Relaxed structures from a DFT study of a Si vacancy near the interface of pseudomorphic Si on Si0.75Ge0.25(001)

They can include metastable forms and reference structures, such as a clean host or a free molecule. Learned potentials proposed many of the starting structures, and made any amorphous part.

A periodic cell (Ge30Si209, charge -4), relaxed in r2SCAN:
239
Lattice="12.287 0 0 0 12.287 0 0 0 32.6992" pbc="T T T"
Si 7.992 0.6 0.682
Si 11.674 1.871 0.688
Si 3.07 3.058 0.706
Si 6.744 4.324 0.685
Ge 10.441 5.525 0.711
Si 1.848 6.744 0.706
Si 5.523 7.996 0.703
Ge 9.206 9.217 0.709
Ge 0.637 10.402 0.688
Si 4.311 11.67 0.713
Si 6.163 6.165 2.047
Ge 0.011 0.028 2.082
Si 3.692 1.227 2.073
Ge 7.378 2.465 2.074
Si 11.071 3.668 2.098
Si 2.428 4.895 2.052
Si 9.839 7.38 2.116
Si 1.241 8.557 2.104
Si 4.901 9.829 2.082
Si 8.55 11.08 2.083
Si 5.516 1.825 3.448
Si 0.605 4.328 3.446
Ge 4.285 5.559 3.424
Si 7.981 6.785 3.427
Si 1.878 0.628 3.455
Si 9.247 3.069 3.465
Si 11.683 7.98 3.468
Si 3.063 9.233 3.458
Si 6.73 10.459 3.452
Ge 10.397 11.688 3.49
Si 6.136 0.017 4.824
Ge 8.605 4.936 4.837
Si 12.284 6.146 4.84
Si 3.639 7.4 4.824
Si 7.362 8.61 4.777
Si 11.07 9.814 4.816
Si 2.482 11.091 4.809
Si 9.803 1.27 4.88
Ge 1.211 2.472 4.853
Ge 4.908 3.671 4.859
Si 7.95 0.669 6.205
Si 6.759 4.314 6.243
Si 10.469 5.539 6.235
Si 1.83 6.769 6.204
Ge 5.523 7.979 6.185
Ge 9.214 9.191 6.191
Ge 0.617 10.491 6.209
Si 4.289 11.749 6.183
Si 11.628 1.871 6.256
Si 3.048 3.101 6.263
Si 12.275 0.062 7.627
Si 3.676 1.266 7.597
Si 7.356 2.487 7.597
Si 11.043 3.713 7.622
Si 2.44 4.946 7.596
Si 6.126 6.13 7.6
Si 9.803 7.338 7.599
Si 1.211 8.602 7.559
Ge 4.913 9.901 7.572
Ge 8.61 11.11 7.601
Si 7.965 6.737 8.945
Si 1.838 0.678 8.97
Si 5.509 1.911 8.953
Si 9.186 3.096 8.976
Si 0.607 4.34 8.972
Si 4.287 5.527 8.956
Ge 11.653 8.02 8.975
Ge 3.02 9.26 8.972
Si 6.756 10.48 8.969
Si 10.463 11.73 9.011
Ge 6.159 0.063 10.331
Si 1.253 2.524 10.34
Si 8.531 4.921 10.337
Ge 7.362 8.608 10.334
Si 2.387 11.124 10.338
Si 9.816 1.279 10.354
Si 4.887 3.72 10.358
Si 0.013 6.163 10.353
Ge 3.672 7.363 10.374
Si 11.044 9.889 10.377
Si 8.004 0.673 11.74
Ge 11.694 1.889 11.74
Si 3.051 3.152 11.748
Si 6.703 4.351 11.744
Ge 10.399 5.586 11.69
Si 9.203 9.274 11.722
Si 0.604 10.475 11.732
Ge 4.249 11.729 11.717
Si 1.807 6.778 11.762
Si 5.531 7.975 11.751
Si 0.005 0.008 13.112
Si 3.63 1.3 13.09
Si 7.364 2.512 13.076
Si 9.766 7.432 13.068
Si 1.231 8.641 13.088
Ge 4.908 9.833 13.115
Si 8.596 11.105 13.085
Ge 11.078 3.784 13.194
Si 2.439 4.979 13.156
Si 6.069 6.17 13.165
Si 7.962 6.782 14.445
Ge 11.631 8.011 14.441
Si 10.441 11.68 14.44
Si 1.837 0.646 14.46
Ge 5.497 1.902 14.476
Si 9.165 3.124 14.467
Si 3.051 9.23 14.491
Si 6.785 10.476 14.47
Si 0.646 4.463 14.594
Si 4.194 5.67 14.595
Si 6.123 0.002 15.834
Ge 9.809 1.245 15.816
Si 8.57 4.944 15.819
Si 7.39 8.618 15.81
Si 11.073 9.878 15.815
Si 2.426 11.083 15.799
Ge 1.235 2.513 15.855
Si 4.856 3.778 15.864
Ge 0.119 6.355 16.088
Si 3.491 7.515 16.05
Si 5.531 8.02 17.136
Si 7.957 0.591 17.192
Si 11.689 1.777 17.213
Si 6.738 4.327 17.175
Si 10.424 5.495 17.162
Si 9.248 9.188 17.157
Si 0.71 10.187 17.154
Si 4.272 11.686 17.165
Si 3.042 3.234 17.267
Si 1.559 7.766 17.92
Si 3.671 1.278 18.505
Si 7.364 2.457 18.514
Si 11.072 3.651 18.528
Si 2.365 5.188 18.54
Si 6.117 6.163 18.521
Si 9.841 7.324 18.525
Si 4.928 9.829 18.517
Si 8.616 11.021 18.513
Si 0.056 12.128 18.457
Si 11.865 7.834 19.643
Si 3.031 8.991 19.651
Si 1.855 0.534 19.832
Si 10.495 11.595 19.833
Si 5.533 1.814 19.865
Si 9.228 3.029 19.862
Si 0.65 4.251 19.87
Si 4.289 5.486 19.876
Si 7.985 6.733 19.857
Si 6.777 10.414 19.861
Si 11.158 9.683 21.075
Si 2.463 10.89 21.069
Si 9.855 1.161 21.187
Si 1.235 2.38 21.189
Si 4.931 3.651 21.213
Si 8.607 4.88 21.207
Si 12.285 6.09 21.191
Si 3.721 7.34 21.2
Si 7.388 8.566 21.213
Si 6.158 12.248 21.202
Si 8.011 0.563 22.547
Si 11.686 1.787 22.55
Si 3.077 3.015 22.541
Si 1.858 6.712 22.529
Si 9.29 9.152 22.491
Si 0.641 10.37 22.491
Si 4.284 11.576 22.483
Si 6.774 4.254 22.563
Si 10.458 5.487 22.555
Si 5.548 7.949 22.565
Si 3.689 1.148 23.861
Si 7.397 2.406 23.904
Si 11.07 3.637 23.901
Si 2.467 4.87 23.889
Si 6.161 6.102 23.911
Si 9.846 7.33 23.899
Si 1.246 8.552 23.885
Si 4.931 9.791 23.898
Si 8.647 10.993 23.87
Si 0.021 12.213 23.87
Si 1.853 0.563 25.235
Si 5.536 1.781 25.228
Si 4.309 5.485 25.249
Si 11.691 7.95 25.25
Si 3.084 9.178 25.247
Si 6.789 10.402 25.235
Si 10.47 11.625 25.244
Si 9.233 3.027 25.262
Si 0.628 4.261 25.251
Si 8.005 6.722 25.259
Si 9.852 1.182 26.606
Si 1.243 2.414 26.596
Si 4.925 3.633 26.589
Si 8.615 4.874 26.61
Si 0.012 6.106 26.607
Si 3.696 7.334 26.601
Si 7.386 8.565 26.607
Si 11.074 9.79 26.608
Si 2.471 11.021 26.603
Si 6.166 12.243 26.596
Si 8 0.583 27.958
Si 11.69 1.814 27.962
Si 3.085 3.038 27.954
Si 6.763 4.261 27.954
Si 10.455 5.496 27.963
Si 1.854 6.731 27.961
Si 5.538 7.955 27.955
Si 9.226 9.189 27.964
Si 0.628 10.417 27.962
Si 4.316 11.642 27.956
Si 3.7 1.202 29.317
Si 7.379 2.426 29.317
Si 11.07 3.658 29.325
Si 2.47 4.888 29.311
Si 6.143 6.109 29.31
Si 9.833 7.342 29.316
Si 1.241 8.577 29.319
Si 4.926 9.799 29.311
Si 8.61 11.034 29.322
Si 0.017 12.263 29.32
Si 1.857 0.598 30.677
Si 5.535 1.827 30.683
Si 9.217 3.052 30.675
Si 0.63 4.286 30.675
Si 4.303 5.513 30.68
Si 7.98 6.74 30.665
Si 11.677 7.965 30.664
Si 3.087 9.194 30.675
Si 6.76 10.429 30.672
Si 10.455 11.666 30.672
Si 9.839 1.217 32.038
Si 1.238 2.446 32.033
Si 4.909 3.672 32.041
Si 8.578 4.897 32.016
Si 0.026 6.138 32.023
Si 3.688 7.357 32.046
Si 7.346 8.578 32.019
Si 11.06 9.812 31.998
Si 2.502 11.048 32.021
Si 6.148 12.27 32.037

A periodic cell (Ge30Si209, charge -3, net moment 1 μB), relaxed in r2SCAN:
239
Lattice="12.287 0 0 0 12.287 0 0 0 32.6992" pbc="T T T"
Si 7.997 0.606 0.684
Si 11.679 1.874 0.688
Si 3.075 3.064 0.705
Si 6.749 4.329 0.685
Ge 10.447 5.529 0.713
Si 1.855 6.75 0.705
Si 5.53 8.005 0.702
Ge 9.214 9.223 0.711
Ge 0.644 10.407 0.685
Si 4.317 11.677 0.71
Si 6.161 6.165 2.046
Ge 0.011 0.025 2.08
Si 3.692 1.227 2.072
Ge 7.376 2.465 2.075
Si 11.069 3.666 2.098
Si 2.427 4.895 2.052
Si 9.837 7.377 2.116
Si 1.24 8.558 2.102
Si 4.9 9.83 2.08
Si 8.549 11.079 2.082
Si 5.515 1.813 3.449
Si 0.603 4.316 3.447
Ge 4.283 5.548 3.425
Si 7.978 6.771 3.427
Si 1.877 0.616 3.455
Si 9.243 3.057 3.465
Si 11.682 7.967 3.466
Si 3.063 9.221 3.455
Si 6.728 10.447 3.452
Ge 10.397 11.675 3.487
Si 6.13 0 4.824
Ge 8.595 4.918 4.84
Si 12.275 6.129 4.842
Si 3.63 7.383 4.825
Si 7.348 8.589 4.777
Si 11.059 9.795 4.815
Si 2.475 11.073 4.807
Si 9.796 1.252 4.878
Ge 1.205 2.455 4.853
Ge 4.9 3.656 4.861
Si 7.944 0.641 6.205
Si 6.75 4.286 6.249
Si 10.458 5.513 6.236
Si 1.821 6.741 6.205
Ge 5.512 7.949 6.189
Ge 9.201 9.159 6.186
Ge 0.609 10.46 6.202
Si 4.284 11.719 6.181
Si 11.622 1.842 6.253
Si 3.041 3.073 6.264
Si 12.26 0.023 7.617
Si 3.663 1.229 7.593
Si 7.344 2.452 7.6
Si 11.03 3.679 7.619
Si 2.424 4.915 7.599
Si 6.106 6.095 7.608
Si 9.781 7.308 7.601
Si 1.194 8.57 7.558
Ge 4.899 9.867 7.575
Ge 8.588 11.069 7.594
Si 1.822 0.628 8.96
Si 5.497 1.859 8.953
Si 9.177 3.055 8.975
Si 0.591 4.299 8.973
Si 4.267 5.48 8.968
Si 7.942 6.703 8.954
Ge 11.633 7.981 8.973
Ge 3.004 9.22 8.97
Si 6.739 10.439 8.977
Si 10.444 11.675 8.992
Ge 6.127 0.01 10.346
Si 9.788 1.211 10.331
Si 1.231 2.465 10.325
Si 8.516 4.881 10.334
Si 2.361 11.076 10.339
Si 4.869 3.656 10.359
Si 12.274 6.123 10.352
Ge 3.651 7.325 10.376
Ge 7.336 8.571 10.355
Si 11.018 9.843 10.376
Si 7.983 0.619 11.736
Ge 11.665 1.8 11.701
Si 3.032 3.051 11.739
Si 6.691 4.292 11.733
Ge 10.373 5.554 11.7
Si 9.183 9.234 11.739
Si 0.577 10.421 11.729
Ge 4.211 11.664 11.735
Si 1.784 6.726 11.756
Si 5.494 7.938 11.771
Si 3.58 1.205 13.137
Si 7.342 2.454 13.072
Ge 11.019 3.677 13.121
Si 2.433 4.896 13.099
Si 6.072 6.115 13.142
Si 9.745 7.399 13.103
Si 1.198 8.587 13.09
Si 8.559 11.062 13.1
Si 12.258 12.231 13.113
Ge 4.85 9.781 13.166
Si 0.619 4.282 14.449
Si 10.407 11.652 14.446
Si 1.781 0.499 14.523
Ge 5.482 1.822 14.47
Si 9.133 3.087 14.466
Si 4.208 5.548 14.529
Si 7.921 6.76 14.471
Ge 11.615 8.005 14.477
Si 6.74 10.439 14.488
Si 2.97 9.162 14.55
Ge 9.772 1.222 15.83
Ge 1.21 2.424 15.834
Si 4.881 3.703 15.843
Si 8.559 4.922 15.823
Si 7.302 8.594 15.843
Ge 0.003 6.096 15.864
Si 10.992 9.871 15.863
Si 6.077 12.234 15.866
Si 3.517 7.353 15.967
Si 2.306 10.937 15.964
Si 7.915 0.579 17.213
Si 11.636 1.852 17.219
Si 3.084 3.058 17.204
Si 6.733 4.313 17.179
Si 10.383 5.538 17.185
Si 5.447 7.983 17.196
Si 9.165 9.183 17.174
Si 4.218 11.603 17.208
Si 1.653 6.835 17.443
Si 0.452 10.258 17.408
Si 3.672 1.201 18.537
Si 7.36 2.464 18.528
Si 11.061 3.716 18.537
Si 2.473 4.906 18.528
Si 6.198 6.176 18.534
Si 10.101 7.471 18.515
Si 8.557 11.025 18.544
Si 12.243 12.279 18.527
Si 4.746 9.761 18.596
Si 0.317 8.296 19.211
Si 8.14 6.823 19.798
Si 1.825 0.588 19.881
Si 5.526 1.839 19.878
Si 9.221 3.088 19.871
Si 0.648 4.308 19.891
Si 4.333 5.554 19.875
Si 2.791 9.116 19.892
Si 6.685 10.411 19.871
Si 10.425 11.672 19.895
Si 0.156 6.34 20.992
Si 11.277 9.761 20.996
Si 9.839 1.246 21.218
Si 1.249 2.451 21.217
Si 4.946 3.705 21.216
Si 8.662 4.973 21.183
Si 3.727 7.403 21.231
Si 7.446 8.605 21.194
Si 2.488 11.042 21.232
Si 6.162 12.285 21.221
Si 10.58 5.636 22.418
Si 9.378 9.221 22.426
Si 6.814 4.328 22.542
Si 5.598 7.992 22.548
Si 8.014 0.62 22.563
Si 11.695 1.857 22.565
Si 3.099 3.082 22.564
Si 1.889 6.753 22.55
Si 0.627 10.475 22.551
Si 4.325 11.685 22.568
Si 11.113 3.764 23.838
Si 9.896 7.396 23.846
Si 8.688 11.035 23.846
Si 0.026 0.015 23.919
Si 3.72 1.242 23.917
Si 7.411 2.478 23.9
Si 2.489 4.926 23.916
Si 6.188 6.154 23.909
Si 1.265 8.616 23.885
Si 4.964 9.833 23.9
Si 9.272 3.115 25.218
Si 8.052 6.773 25.226
Si 11.713 8.001 25.241
Si 3.107 9.224 25.245
Si 6.828 10.444 25.222
Si 1.872 0.632 25.265
Si 5.568 1.862 25.259
Si 0.644 4.315 25.255
Si 4.34 5.537 25.258
Si 10.475 11.685 25.258
Si 6.193 0.001 26.587
Si 9.864 1.258 26.59
Si 1.254 2.473 26.615
Si 4.948 3.698 26.616
Si 8.639 4.931 26.596
Si 0.027 6.159 26.607
Si 3.717 7.383 26.604
Si 7.419 8.605 26.591
Si 11.091 9.837 26.606
Si 2.493 11.066 26.604
Si 5.567 7.993 27.947
Si 8.019 0.635 27.95
Si 11.699 1.855 27.966
Si 3.1 3.086 27.966
Si 6.793 4.313 27.96
Si 10.473 5.536 27.963
Si 1.872 6.77 27.961
Si 9.247 9.225 27.962
Si 0.647 10.452 27.959
Si 4.34 11.681 27.95
Si 0.026 0.007 29.316
Si 3.713 1.235 29.314
Si 7.391 2.465 29.318
Si 11.078 3.694 29.328
Si 2.48 4.927 29.32
Si 6.161 6.15 29.313
Si 9.846 7.375 29.316
Si 1.254 8.61 29.318
Si 4.945 9.832 29.304
Si 8.626 11.074 29.311
Si 1.868 0.62 30.673
Si 5.545 1.852 30.681
Si 9.228 3.074 30.678
Si 0.639 4.309 30.677
Si 4.317 5.54 30.68
Si 7.996 6.766 30.669
Si 11.691 7.987 30.663
Si 3.105 9.217 30.669
Si 6.777 10.456 30.666
Si 10.467 11.686 30.67
Si 6.154 0.002 32.035
Si 9.844 1.232 32.039
Si 1.243 2.461 32.032
Si 4.913 3.691 32.041
Si 8.583 4.915 32.019
Si 0.03 6.156 32.026
Si 3.696 7.377 32.045
Si 7.355 8.601 32.019
Si 11.066 9.828 32
Si 2.509 11.065 32.017

A periodic cell (Ge30Si209, charge -3, net moment 1 μB), relaxed in r2SCAN:
239
Lattice="12.287 0 0 0 12.287 0 0 0 32.6992" pbc="T T T"
Si 7.986 0.609 0.684
Si 11.667 1.878 0.689
Si 3.063 3.067 0.707
Si 6.739 4.332 0.687
Ge 10.438 5.532 0.713
Si 1.845 6.752 0.708
Si 5.521 8.005 0.704
Ge 9.205 9.226 0.711
Ge 0.633 10.411 0.688
Si 4.306 11.678 0.712
Si 6.162 6.168 2.049
Ge 0.011 0.03 2.081
Si 3.692 1.23 2.073
Ge 7.377 2.469 2.076
Si 11.071 3.669 2.1
Si 2.429 4.898 2.055
Si 9.839 7.38 2.116
Si 1.241 8.56 2.104
Si 4.9 9.831 2.082
Si 8.549 11.082 2.083
Si 0.613 4.308 3.449
Ge 4.292 5.541 3.43
Si 7.986 6.767 3.429
Si 1.884 0.609 3.455
Si 5.522 1.808 3.45
Si 9.251 3.052 3.466
Si 11.69 7.96 3.468
Si 3.07 9.213 3.459
Si 6.734 10.44 3.453
Ge 10.404 11.669 3.487
Ge 8.615 4.913 4.841
Si 0.009 6.122 4.843
Si 3.647 7.376 4.831
Si 7.364 8.584 4.78
Si 11.077 9.79 4.814
Si 2.491 11.067 4.809
Si 6.146 12.281 4.824
Si 9.814 1.247 4.877
Ge 1.229 2.447 4.856
Ge 4.921 3.649 4.866
Si 7.967 0.628 6.202
Si 11.649 1.825 6.25
Si 10.487 5.495 6.236
Si 1.845 6.722 6.212
Ge 5.534 7.936 6.195
Ge 9.225 9.148 6.185
Ge 0.631 10.443 6.204
Si 4.305 11.704 6.184
Si 3.07 3.055 6.272
Si 6.777 4.272 6.251
Si 0.006 0.008 7.618
Si 3.703 1.211 7.605
Si 7.383 2.438 7.6
Si 11.071 3.659 7.618
Si 2.458 4.893 7.608
Si 6.14 6.08 7.612
Si 9.821 7.295 7.594
Si 1.226 8.555 7.561
Ge 4.93 9.857 7.581
Ge 8.624 11.06 7.592
Si 7.989 6.684 8.943
Si 1.858 0.604 8.963
Si 5.549 1.836 8.963
Si 9.227 3.022 8.972
Si 0.629 4.267 8.984
Si 4.306 5.452 8.975
Ge 11.671 7.959 8.975
Ge 3.04 9.198 8.975
Si 6.78 10.428 8.974
Si 10.483 11.654 8.995
Si 9.845 1.185 10.346
Si 1.27 2.429 10.342
Si 8.577 4.855 10.309
Ge 7.395 8.558 10.336
Si 2.408 11.057 10.343
Si 4.913 3.625 10.37
Si 0.034 6.099 10.351
Ge 3.697 7.3 10.377
Si 11.069 9.824 10.378
Ge 6.203 12.282 10.366
Ge 11.717 1.746 11.738
Si 6.769 4.254 11.706
Ge 10.424 5.518 11.69
Si 5.563 7.917 11.741
Si 9.236 9.214 11.735
Si 0.628 10.396 11.739
Ge 4.272 11.657 11.721
Si 8.071 0.579 11.781
Si 3.072 3.007 11.755
Si 1.83 6.698 11.76
Si 7.41 2.437 13.079
Ge 11.07 3.649 13.123
Si 2.472 4.859 13.101
Si 6.162 6.082 13.089
Si 9.799 7.372 13.077
Si 1.26 8.564 13.092
Ge 4.938 9.774 13.114
Si 3.62 1.16 13.164
Si 8.687 11.017 13.163
Si 0.037 12.175 13.17
Si 4.312 5.504 14.446
Si 7.985 6.737 14.45
Ge 5.535 1.82 14.456
Si 9.203 3.047 14.487
Si 0.659 4.231 14.47
Ge 11.65 7.981 14.455
Si 3.076 9.175 14.49
Si 6.807 10.431 14.471
Si 1.848 0.408 14.591
Si 10.553 11.52 14.588
Ge 9.864 1.168 15.849
Si 4.916 3.698 15.828
Si 8.609 4.906 15.822
Ge 0.053 6.091 15.835
Si 3.67 7.329 15.804
Si 7.372 8.582 15.812
Si 6.16 12.25 15.834
Ge 1.247 2.364 15.854
Si 2.388 10.817 16.045
Si 11.246 9.715 16.069
Si 5.504 8.011 17.147
Si 7.971 0.586 17.201
Si 3.078 3.146 17.199
Si 6.756 4.319 17.169
Si 10.443 5.492 17.188
Si 1.782 7.051 17.193
Si 9.216 9.184 17.152
Si 4.297 11.673 17.151
Si 11.723 1.689 17.276
Si 0.927 9.531 17.856
Si 3.671 1.254 18.511
Si 7.365 2.466 18.516
Si 11.073 3.628 18.523
Si 2.408 5.074 18.459
Si 6.123 6.176 18.506
Si 9.822 7.37 18.529
Si 4.909 9.864 18.527
Si 8.621 11.037 18.532
Si 0.094 12.013 18.538
Si 11.735 8.219 19.632
Si 2.882 9.373 19.636
Si 0.606 4.387 19.834
Si 4.252 5.603 19.836
Si 1.812 0.663 19.866
Si 5.509 1.877 19.86
Si 9.205 3.094 19.869
Si 7.964 6.784 19.858
Si 6.759 10.466 19.864
Si 10.457 11.709 19.877
Si 12.282 6.319 21.064
Si 3.583 7.518 21.07
Si 6.136 0.032 21.21
Si 9.813 1.258 21.214
Si 1.221 2.534 21.185
Si 4.888 3.747 21.186
Si 8.587 4.951 21.202
Si 7.353 8.629 21.215
Si 11.025 9.851 21.195
Si 2.466 11.112 21.19
Si 11.667 1.9 22.54
Si 3.057 3.127 22.55
Si 6.735 4.345 22.546
Si 10.463 5.626 22.48
Si 1.816 6.835 22.489
Si 5.45 8.048 22.489
Si 0.601 10.491 22.525
Si 7.972 0.653 22.564
Si 9.197 9.25 22.564
Si 4.288 11.716 22.56
Si 12.278 0.044 23.888
Si 3.675 1.278 23.901
Si 7.35 2.502 23.904
Si 11.056 3.766 23.861
Si 2.435 4.989 23.868
Si 6.096 6.205 23.866
Si 9.815 7.408 23.899
Si 1.211 8.651 23.885
Si 4.899 9.869 23.9
Si 8.585 11.094 23.913
Si 9.211 3.129 25.229
Si 0.605 4.355 25.235
Si 4.276 5.576 25.239
Si 7.956 6.796 25.232
Si 11.662 8.026 25.248
Si 3.054 9.254 25.248
Si 1.83 0.657 25.25
Si 5.513 1.884 25.261
Si 6.742 10.475 25.26
Si 10.437 11.716 25.251
Si 6.127 0.033 26.61
Si 9.821 1.279 26.595
Si 1.216 2.506 26.596
Si 4.895 3.73 26.602
Si 8.575 4.953 26.595
Si 12.274 6.183 26.606
Si 3.671 7.412 26.604
Si 7.363 8.63 26.607
Si 11.05 9.868 26.605
Si 2.446 11.097 26.605
Si 7.978 0.648 27.953
Si 11.665 1.883 27.957
Si 3.059 3.107 27.96
Si 6.74 4.328 27.96
Si 10.425 5.558 27.953
Si 1.833 6.79 27.962
Si 5.519 8.011 27.958
Si 9.208 9.245 27.961
Si 0.608 10.475 27.961
Si 4.287 11.703 27.967
Si 12.282 0.033 29.313
Si 3.675 1.261 29.32
Si 7.355 2.481 29.318
Si 11.044 3.717 29.321
Si 2.448 4.946 29.319
Si 6.127 6.166 29.318
Si 9.816 7.395 29.314
Si 1.224 8.631 29.319
Si 4.909 9.851 29.313
Si 8.593 11.09 29.315
Si 1.838 0.635 30.677
Si 5.518 1.862 30.684
Si 9.201 3.087 30.674
Si 0.611 4.324 30.674
Si 4.29 5.548 30.684
Si 7.971 6.777 30.669
Si 11.666 7.999 30.663
Si 3.076 9.228 30.675
Si 6.75 10.466 30.67
Si 10.442 11.7 30.668
Si 6.138 0.012 32.038
Si 9.826 1.245 32.037
Si 1.223 2.477 32.034
Si 4.897 3.701 32.044
Si 8.568 4.927 32.018
Si 0.015 6.169 32.027
Si 3.679 7.387 32.049
Si 7.339 8.611 32.021
Si 11.05 9.842 31.998
Si 2.49 11.078 32.02

A periodic cell (Ge30Si209, charge -3, net moment 1 μB), relaxed in r2SCAN:
239
Lattice="12.287 0 0 0 12.287 0 0 0 32.6992" pbc="T T T"
Si 7.989 0.604 0.684
Si 11.67 1.873 0.69
Si 3.068 3.061 0.708
Si 6.742 4.327 0.686
Ge 10.439 5.527 0.712
Si 1.846 6.747 0.707
Si 5.522 8 0.704
Ge 9.205 9.22 0.71
Ge 0.635 10.405 0.689
Si 4.31 11.673 0.713
Si 6.163 6.166 2.048
Ge 0.013 0.027 2.081
Si 3.694 1.227 2.073
Ge 7.378 2.466 2.075
Si 11.07 3.668 2.099
Si 2.429 4.896 2.054
Si 9.839 7.378 2.115
Si 1.241 8.559 2.103
Si 4.902 9.83 2.082
Si 8.551 11.08 2.082
Si 5.52 1.815 3.449
Si 0.607 4.318 3.446
Ge 4.288 5.549 3.426
Si 7.984 6.776 3.427
Si 1.883 0.617 3.454
Si 9.248 3.06 3.465
Si 11.686 7.97 3.466
Si 3.068 9.222 3.456
Si 6.734 10.45 3.452
Ge 10.401 11.678 3.487
Si 6.143 0.005 4.824
Ge 1.22 2.459 4.85
Ge 8.61 4.925 4.838
Si 0.003 6.136 4.839
Si 3.645 7.389 4.825
Si 7.364 8.598 4.777
Si 11.073 9.802 4.813
Si 2.489 11.077 4.808
Si 9.809 1.258 4.877
Ge 4.915 3.661 4.861
Si 7.96 0.65 6.203
Si 11.641 1.847 6.248
Si 6.768 4.294 6.246
Si 10.477 5.52 6.232
Si 1.838 6.747 6.203
Ge 5.53 7.958 6.187
Ge 9.219 9.17 6.187
Ge 0.625 10.466 6.202
Si 4.3 11.725 6.182
Si 3.058 3.079 6.261
Si 12.285 0.033 7.616
Si 3.686 1.239 7.592
Si 7.37 2.465 7.598
Si 11.06 3.688 7.611
Si 2.45 4.924 7.596
Si 6.135 6.109 7.603
Si 9.81 7.319 7.596
Si 1.219 8.579 7.556
Ge 4.926 9.878 7.577
Ge 8.617 11.085 7.596
Si 5.522 1.875 8.949
Si 7.976 6.715 8.947
Si 1.847 0.639 8.959
Si 9.213 3.064 8.966
Si 0.619 4.309 8.969
Si 4.297 5.495 8.959
Ge 11.662 7.991 8.971
Ge 3.031 9.231 8.97
Si 6.772 10.454 8.975
Si 10.475 11.693 8.998
Ge 6.165 0.031 10.34
Si 9.831 1.236 10.34
Si 1.262 2.479 10.325
Si 8.569 4.892 10.318
Si 0.027 6.135 10.348
Ge 7.38 8.585 10.348
Si 2.395 11.091 10.337
Si 4.902 3.678 10.35
Ge 3.687 7.337 10.372
Si 11.056 9.857 10.374
Si 8.023 0.639 11.736
Ge 11.706 1.831 11.723
Si 3.063 3.08 11.73
Si 6.747 4.3 11.702
Ge 10.421 5.566 11.695
Si 9.228 9.246 11.739
Si 0.613 10.438 11.73
Ge 4.252 11.686 11.724
Si 1.822 6.742 11.755
Si 5.54 7.952 11.755
Si 3.622 1.238 13.114
Si 7.388 2.48 13.068
Si 2.466 4.917 13.108
Si 6.147 6.119 13.101
Si 9.811 7.411 13.1
Si 1.246 8.606 13.089
Ge 4.897 9.8 13.143
Si 8.606 11.079 13.093
Si 0.009 12.248 13.118
Ge 11.082 3.724 13.155
Si 7.985 6.768 14.447
Si 1.833 0.536 14.499
Ge 5.522 1.843 14.455
Si 9.179 3.111 14.467
Si 0.667 4.362 14.522
Si 4.299 5.543 14.47
Ge 11.672 8.027 14.491
Si 3.031 9.184 14.529
Si 6.785 10.454 14.47
Si 10.446 11.656 14.456
Ge 9.805 1.237 15.822
Ge 1.24 2.444 15.838
Si 4.918 3.716 15.835
Si 8.613 4.949 15.827
Si 7.383 8.604 15.807
Si 6.117 12.254 15.841
Si 3.661 7.345 15.875
Si 11.074 9.89 15.883
Si 2.357 10.976 15.923
Ge 0.131 6.223 15.984
Si 5.543 7.99 17.147
Si 7.941 0.596 17.197
Si 11.658 1.851 17.221
Si 3.107 3.081 17.208
Si 6.769 4.32 17.173
Si 10.446 5.56 17.201
Si 9.21 9.22 17.162
Si 4.266 11.622 17.176
Si 0.571 10.262 17.385
Si 1.944 7.006 17.475
Si 3.686 1.202 18.519
Si 7.364 2.463 18.523
Si 11.056 3.709 18.537
Si 2.481 4.948 18.514
Si 6.145 6.155 18.523
Si 9.857 7.413 18.545
Si 4.875 9.781 18.535
Si 8.585 11.047 18.532
Si 12.27 12.256 18.502
Si 2.91 9.03 19.632
Si 11.81 8.131 19.669
Si 1.828 0.583 19.855
Si 5.526 1.827 19.871
Si 9.211 3.078 19.873
Si 0.634 4.328 19.862
Si 4.315 5.512 19.885
Si 7.995 6.773 19.859
Si 6.733 10.423 19.859
Si 10.434 11.68 19.875
Si 0.012 6.249 21.109
Si 2.444 10.932 21.088
Si 9.816 1.23 21.219
Si 1.229 2.453 21.194
Si 4.928 3.672 21.222
Si 8.606 4.931 21.212
Si 3.683 7.392 21.167
Si 7.367 8.598 21.221
Si 11.059 9.803 21.168
Si 6.133 12.265 21.213
Si 10.484 5.563 22.51
Si 1.844 6.765 22.52
Si 5.514 7.978 22.549
Si 9.224 9.218 22.547
Si 0.615 10.433 22.514
Si 4.252 11.629 22.502
Si 7.975 0.606 22.567
Si 11.675 1.845 22.554
Si 3.067 3.065 22.556
Si 6.769 4.298 22.569
Si 3.677 1.199 23.88
Si 7.373 2.451 23.917
Si 11.065 3.707 23.885
Si 2.449 4.923 23.889
Si 6.141 6.144 23.909
Si 9.835 7.372 23.896
Si 1.228 8.6 23.886
Si 4.906 9.825 23.894
Si 8.602 11.05 23.911
Si 0.007 12.274 23.886
Si 5.517 1.829 25.248
Si 3.065 9.213 25.25
Si 1.84 0.61 25.251
Si 9.226 3.075 25.251
Si 0.616 4.304 25.253
Si 4.293 5.527 25.251
Si 7.993 6.753 25.254
Si 11.677 7.987 25.252
Si 6.75 10.441 25.253
Si 10.452 11.67 25.253
Si 9.838 1.229 26.608
Si 1.229 2.457 26.605
Si 4.908 3.678 26.601
Si 8.602 4.909 26.611
Si -0.001 6.144 26.611
Si 3.682 7.372 26.605
Si 7.373 8.597 26.605
Si 11.062 9.827 26.61
Si 2.457 11.057 26.608
Si 6.14 12.282 26.611
Si 7.987 0.614 27.959
Si 11.678 1.845 27.968
Si 3.072 3.071 27.964
Si 6.752 4.292 27.959
Si 10.444 5.524 27.966
Si 1.843 6.759 27.965
Si 5.529 7.98 27.957
Si 9.215 9.217 27.963
Si 0.617 10.444 27.965
Si 4.297 11.672 27.968
Si 0.006 0.001 29.32
Si 3.686 1.23 29.325
Si 7.367 2.452 29.32
Si 11.06 3.686 29.329
Si 2.459 4.916 29.319
Si 6.135 6.136 29.316
Si 9.824 7.368 29.316
Si 1.233 8.602 29.322
Si 4.917 9.823 29.313
Si 8.601 11.061 29.32
Si 1.846 0.615 30.682
Si 5.527 1.843 30.686
Si 9.209 3.068 30.677
Si 0.622 4.303 30.679
Si 4.296 5.529 30.684
Si 7.975 6.757 30.668
Si 11.671 7.981 30.665
Si 3.082 9.209 30.676
Si 6.755 10.445 30.672
Si 10.448 11.681 30.672
Si 9.833 1.229 32.039
Si 1.232 2.46 32.038
Si 4.903 3.686 32.044
Si 8.573 4.911 32.018
Si 0.02 6.153 32.027
Si 3.684 7.371 32.049
Si 7.343 8.593 32.02
Si 11.055 9.825 32.001
Si 2.497 11.061 32.023
Si 6.144 12.283 32.038
